r²SCAN predicts that half-Heusler NbIrGe has a calculated bandgap of 0.85 eV.
r²SCAN gives Cs₂TiSnW₂O₈(AsO₄)₂(001) [Pm] (remark: may be polar) an E_surf of 0.70 J/m².
PBEsol, with HSE06's band energies gives BaMg₂BiSb [P2/m] an acoustic phonon contribution to electron resistivity (to the nearest 5%) of 5 %, a τ_m (electrons) of 25 fs, a μ_e (best axis, full e–ph matrix elements) of 160 cm²/(V s), a thermopower magnitude at an electron density of 10¹⁸ cm⁻³ from the same model of 430 μV/K, a conduction-band density-of-states mass from the HSE06 band structure of 0.57 m_e and a weighted electron mobility μ(m*_DOS/m_e)^(3/2) of 47 cm²/(V s).
HSE06 predicts that Li₃B₅O₈(OH)₂ [P4₁2₁2] has a calculated bandgap of 7.88 eV.
r2SCAN+rVV10 gives CsBa₂Ir(010) [Cmcm] a work function of 1.93 eV.
r²SCAN predicts that Be₂GeO₄ [Pnma] has a B_0 of 122 GPa.
r2SCAN+rVV10 predicts that InSb₃O₆ [Ia3̄] has a magnetic moment of 0.00 Bohr magnetons per atom.
HSE06, with r2SCAN's spin-orbit correction gives Bi12GeO20 [I23] (wavelength: 248, thickness: 2000, diameter: 50, bias: 3, gap: HSE06, bands: semilocal) a calculated photodiode E_g of 3.37 eV.
a thermal average over PBEsol's bands (fitted to HSE06's) predicts that GeSi₄O₂S₄ [I4̄m2] (carriers: both) has an electron conductivity effective mass (HSE06) of 0.564 m_e and a valence-band conductivity effective mass based on HSE06 bands of 0.957 m_e.
r²SCAN predicts that SbAs [P6₃mc] has a shear modulus G of 14 GPa and a Young's modulus E of 35 GPa.
r²SCAN predicts that the (010) surface of ZnSnP2 [Pna21] has an E_surf of 0.73 J/m².
r²SCAN gives Co₂Ni₁₃(031̄) [P1̄] an E_surf of 2.17 J/m².
r2SCAN+DMFT at 600 K with a fixed double counting predicts that Co2MnSn [Fm-3m] (double counting: fixed, bands: r2scan, kelvin: 600) has a sensitivity of the electrical resistivity to a factor-of-ten decrease in the assumed scattering rate of 25 % and a paramagnetic-state electron thermal conductivity at 600 K from dynamical mean-field theory of 9.3 W m⁻¹ K⁻¹.
r2SCAN+rVV10 gives CuPS(010) [Pnma] an E_surf of 0.73 J/m².
r2SCAN+U gives TiGeVO₆ [P4̄2₁m] a V/N of 9.9 Å³ per atom.
r²SCAN gives Th3P4-type Th₃Sb₄(310) (remark: may be polar) an E_surf of 0.99 J/m².